{"compound": "Sn2Ge2Se5S3", "system": "2D sheet", "method": "LAK", "remark": "doubtful: it includes the strain energy of another functional's geometry", "E_mix (reference: SnGeSe4 and SnGeS4 sheets of the same type) [meV per atom]": -1.901}
{"compound": "SnGeSe2S2", "system": "2D sheet", "method": "PET-OMat-S (machine-learned potential)", "E_mix (reference: SnGeSe4 and SnGeS4 sheets of the same type) [meV per atom]": -1.457}